Simulation summary

## In-Zn-O in the amorphous phase (In:Zn at. ratio 1:5), O atom (bonded to 1 In and 3 Zn; 2.80 Å from the defect) at an O vacancy (charge +2; the missing O was bonded to 3 In and 1 Zn; nearest metals In at 2.3 Å, In at 2.4 Å, In at 2.7 Å, Zn at 2.8 Å and Zn at 3.2 Å)
HSE06 on r2SCAN geometries results
remark: such values missed their lab check; a learned potential made the glass
electric quadrupole coupling constant C_Q of the O-17 nucleus: 4.55 MHz

## Ga-Zn-O in the amorphous phase (Ga:Zn at. ratio 1:2), O atom (bonded to 1 Ga and 3 Zn; 3.18 Å from the defect) at an O vacancy with one H 3.9 Å away (charge -1; as H on metal; the missing O was bonded to 4 Zn; the metals nearest to the vacant site are Zn at 1.6 Å, Zn at 1.8 Å, Zn at 1.9 Å, Zn at 2.1 Å and Zn at 2.9 Å)
HSE06 on r2SCAN geometries results
remark: such values missed their lab check; a learned potential made the glass; it may ionize in a larger cell; metals trap two of the electrons, and in HSE06 such forms are almost never as stable as charge +1; the sign means little, as η is near 1
electric quadrupole coupling constant C_Q of the O-17 nucleus: 3.24 MHz

## amorphous In-Ga-Zn oxide (In:Ga:Zn = 2:1:3), O atom (bonded to 3 In and 1 Ga; 2.76 Å from the defect) at interstitial H (charge -1; as a hydroxyl; nearest metals Zn at 2.4 Å, Ga at 2.4 Å, In at 2.6 Å, In at 2.8 Å and Zn at 3.0 Å)
LAK on r2SCAN geometries results
remark: such values missed their lab check; a learned potential made the glass; metals trap two of the electrons, and in HSE06 such forms are almost never as stable as charge +1
electric quadrupole coupling constant C_Q of the O-17 nucleus: -3.00 MHz

## amorphous In-Zn oxide (In:Zn = 5:1), O atom (bonded to 4 In at 2.06 to 2.42 Å), defect-free, quenched sample 6
r2SCAN with semicore states results
remark: such values missed their lab check; a learned potential made the glass
electric quadrupole coupling constant C_Q of the O-17 nucleus: 3.36 MHz